Simulation summary

Q: What does rev-vdW-DF2//r2SCAN+rVV10 give for the etch step (*N)2(*NH)SiCl + HCl(g) → (*N)(*NH)SiCl2 + *NH (HCl breaking the Si-N back bond (to *N)) on β-Si₃N₄(0001) surface with 6.0 Cl atoms and 6.0 NH groups per nm² (supercell cross-section 1.50 nm²) (remark: not checked against measurements; the product is barely a minimum)?
A: The reaction energy from separated reactants to product is 2.41 eV.

Q: What does optB88-vdW//rev-vdW-DF2 give for cleavage of SiH₃Cl* into SiH₃* + Cl* on a Mo₃Si(110) slab terminated by Si and pre-covered by 3.7 N(CH₃)₂ per nm² (cell cross-section 1.35 nm^2) (remark: not checked against measurements; an adsorbed state may be short-lived; the layer rearranges into a higher form than its reference, and a lower one may exist; the search may have missed a lower arrangement of the layer)?
A: The reaction energy E_rxn, non-interacting separate adsorbates is 0.24 eV.

Q: What does r2SCAN+rVV10 give for the etch step (*Si)GeH3 + *Ge-H → *Si + *Ge + GeH4(g) (GeH4 leaving, with a neighbour's H; once the site has reacted with 2 H2) on Si0.5Ge0.5(100)-(2×1), with one H on each dimer atom (at the Ge that starts bonded to H at 1.53, H at 1.53, H at 1.54 and Si at 2.40 Å, whose 2.40 Å bond breaks, 1.22 nm² cell) (remark: not checked against measurements; may include the relief of strain in an etched pit; one random arrangement of the alloy)?
A: The reaction energy to the adsorbed products, before desorption is 1.19 eV.

Q: What does RPBE//rev-vdW-DF2 give for the elementary step ZrI₄(ads) + AlCl₂(ads) → AlCl₂I(ads) + ZrI₃(ads) on Al-terminated D0_23 ZrAl₃(110) (remark: this method puts whole depositions too far uphill)?
A: The reaction energy E_rxn, non-interacting separate adsorbates is 0.10 eV.

Task: estimate the rev-vdW-DF2 result for the reaction Ir(hfac)(CO)2* → Ir(hfac)(CO)* + CO* on Ir(100) (hfac: hexafluoroacetylacetonate) (remark: this method puts whole depositions too far uphill; a bond is so stretched that an adsorbate may be little more than its pieces).
Answer: reaction energy E_rxn, non-interacting separate adsorbates -0.83 eV

Q: What does RPBE//rev-vdW-DF2 give for the elementary step Pt(C₂H₄)F₅* + * → PtF₅* + C₂H₄* on Pt(111) (remark: this method puts whole depositions too far uphill)?
A: The reaction energy E_rxn, non-interacting separate adsorbates is 0.05 eV.

Q: What does RPBE//rev-vdW-DF2 give for the reaction SiHCl3* → SiHCl2* + Cl* on Ni/Si-terminated NiSi(111) precovered with 1.7 CH2CHCH2 per nm² (1.16 nm² cell) (remark: not checked against measurements)?
A: The reaction energy E_rxn, non-interacting separate adsorbates is -1.27 eV.

Task: estimate the r2SCAN+rVV10//rev-vdW-DF2 result for the surface reaction CH₃I(ads) → CH₃(ads) + I(ads) on ScSi(010) with mixed Sc/Si termination (c < a < b) (remark: not checked against measurements).
Answer: reaction energy E_rxn, non-interacting separate adsorbates -2.57 eV

Q: What does rev-vdW-DF2//r2SCAN+rVV10 give for the reaction O-SnMe3* + H2O → O-SnMe2(OH)* + CH4 (co-reactant's ligand exchange; following O-H* + SnMe4 → O-SnMe3* + CH4; the grafted Sn is bonded to one O of the surface) on hydroxylated rutile-phase SnO₂(110) bearing 4.7 terminal and 4.7 bridging OH groups per nm² (periodic surface cell, 1.29 nm²) (remark: not checked against measurements; other bonds change too; sensitive to the slab's thickness)?
A: The E(separated products) − E(separated reactants) is -0.92 eV, the reaction energy from separated reactants to adsorbed products, before desorption is -1.10 eV and the E_des (product) is 0.18 eV.

Task: estimate the HSE06-D3(BJ)//r2SCAN+rVV10 result for the etch step *Zr + *OH + HF(g) + NH3(g) → *Zr-F + H2O(g) + NH3(g) (HF turning OH into H2O, with NH3 as the proton's relay) on hydroxylated m-ZrO₂(001) with 7.5 bridging OH per nm² (supercell cross-section 1.07 nm²) (remark: not checked against measurements; the product is barely a minimum).
Answer: reaction energy from separated reactants to adsorbed products -1.41 eV

Task: estimate the PBE0-D3(BJ) on r2SCAN+rVV10 geometries result for the reaction Si-O + H2 → Si-H + H-O of one molecule with one Si-O bond in non-crystalline SiOₓ of composition x = 1.5 (Si₄₄O₆₆ cell) (attack at the Si of one SiO4 unit, 1.6 Å bond taken as typical, leaving O shared by 2 Si with a bridging angle of 156°) (remark: the same calculation in r2SCAN+rVV10 missed its lab check on reaction energies; the glass is a bond-switching model; the attacked bond doesn't fully break).
Answer: reaction energy relative to the gas-phase molecule and the pristine glass (negative = exothermic) 1.46 eV

Task: estimate the r2SCAN+rVV10 result for the reaction Si-O + HF → Si-F + H-O of one molecule with one Si-O bond in amorphous CaMgSi2O6 (at one 1.91 Å bond picked for a low product, with the attacked Si bonded to 5 O, and the leaving O to 2 Si and 1 Mg at angles of 93° and 138° to the bond) (remark: this method missed its lab check on reaction energies; a learned potential made the glass; other bonds change too; the search is unsure in glasses with a metal; the molecule splits at another bond first).
Answer: reaction energy relative to the gas-phase molecule and the pristine glass (negative = exothermic) -1.44 eV

Task: estimate the optB88-vdW//rev-vdW-DF2 result for cyclo[C(O)CCH₂CHCHCHCHCH]* → cyclo[C(O)CCH₂CHCHCCHCH]* + H* on Rh(100) (remark: not checked against measurements).
Answer: reaction energy E_rxn, non-interacting separate adsorbates -0.17 eV

Q: What does r2SCAN+rVV10//rev-vdW-DF2 give for dissociation of adsorbed Al(C₂H₅)I₂ into adsorbed AlI₂ and C₂H₅ on the (101) surface of θ-CuAl₂, Al/Cu-terminated (remark: this method puts whole depositions too far uphill)?
A: The reaction energy E_rxn, non-interacting separate adsorbates is 0.27 eV.

Task: estimate the HSE06-D3(BJ)//r2SCAN+rVV10 result for the reaction O-Ga(NMe2)2* + H2O → O-Ga(NMe2)(OH)* + HNMe2 (co-reactant's ligand exchange; following O-H* + Ga(NMe2)3 → O-Ga(NMe2)2* + HNMe2; the grafted Ga is bonded to one O and one OH of the surface) on hydroxylated β-Ga2O3(010), with 5.8 terminal OH and 5.8 bridging OH per nm² (1.37 nm² cell) (remark: not checked against measurements; other bonds change too).
Answer: E(separated products) − E(separated reactants) -0.03 eV and E_des (product) 0.71 eV

Q: What does r2SCAN+rVV10 give for the reaction Si-H + CH3OH → Si-OCH3 + H2 of one molecule with one Si-H bond in a-SiC:H with 42 at.% H (modeled as Si₄₀C₄₄H₆₀) (at one 1.5 Å bond picked for a low transition state and for a low product, with the attacked Si bonded to 1 H and 3 C, and the leaving H to 1 Si) (remark: this method missed its lab check on reaction energies; the glass is a bond-switching model)?
A: The reaction energy E_rxn (w.r.t. the isolated molecule and bare glass, by-product outgassed, negative if downhill) is -1.08 eV.